Computed values

Formula & Case & Functional & Remark & N 1s BE (vs. E_vac of the adsorbate-free surface, one-point calibration to experiment) [eV] & XPS chemical shift of N 1s from the substrate component [eV] \\
\hline
AlN(0001) with its top Al layer fully capped by OH and H₂O in a 3:1 ratio & N atom (in C2H8N, which has no bond to the surface; bonded to 2 H and 2 C; donating 2 H bonds to O) of reacted HNMe2 (turned into C2H8N (with H from the slab, with no bond to the surface)), coverage 1.00 per nm² & PBEsol ΔSCF on r2SCAN+rVV10 geometries & its lab check passed, but had no case like this; the slab has an unscreened polarization field; the surface is metastable, as it has a lower form; the slab's own field lowers the top's lines by roughly 0.55 eV against the substrate's; other products may be lower & 406.32 & 4.42 \\